formula	space group	system	theory	remark	surface energy [J/m²]
indium aluminum oxide (InAlO3)	Cc, no. 9	(0 1 0) slab, thickness t = 6.1 Å	GGA-PBE	-	1.1
CdNSbSi(11-20) surface	P3m1, no. 156	thickness t = 9.8 Å	GGA-PBE	-	0.3
aluminum arsenide (AlAs)	-	(1 1 0) slab, thickness t = 14.1 Å	PBE+D3	doubtful: it includes the strain energy of another functional's geometry	0.9
L10 NiCu	P4/mmm	(101) surface, 12.0 Å film	GGA-PBEsol	doubtful: it includes the strain energy of another functional's geometry	2.0
Ni-Al compound NiAl2	P-3m1, no. 164	(11-20) slab, thickness t = 4.2 Å	GGA-PBEsol	-	1.6
InAlSb2	R3m	(11-20) surface, 11.2 Å film	MACE-MPA-0 (machine-learned potential)	-	0.5
V2RhCoGe2	Pmn21	(100) surface, 5.6 Å film	GGA-PBEsol	-	2.2
SnGeO4	P21/c	(010) surface, 9.3 Å film	PW91	doubtful: it includes the strain energy of another functional's geometry	0.9
Ru2Rh	C2/m	(001) surface, 12.3 Å film	SevenNet-0 (machine-learned potential)	-	2.3
CNTi3V(1 0 0) surface	Imm2, no. 44	thickness t = 8.1 Å	PET-OMAD-S (machine-learned potential)	-	2.2
orthorhombic lanthanum scandate(1 0 0) surface	Pnma, no. 62	thickness t = 11.5 Å	GGA-PBEsol	-	1.1
FeSi-type AlPt(1 1 0) surface	-	thickness t = 6.9 Å	MEAM (force field)	-	1.6